Simulation summary

Q: What does DFT (r2SCAN) give for the (0001) face of trigonal Fe₂TmTe₄ (space group P-3m1)?
A: The vacuum work function is 5.18 eV.

Task: estimate the DFT (r2SCAN) result for rhombohedral BiRaO₃ (space group R-3).
Answer: ρ 9.38 g/cm^3, decomposition energy ΔE_d (compound minus competing phases) -28 meV atom⁻¹ and cohesive energy of the solid 4.39 eV/atom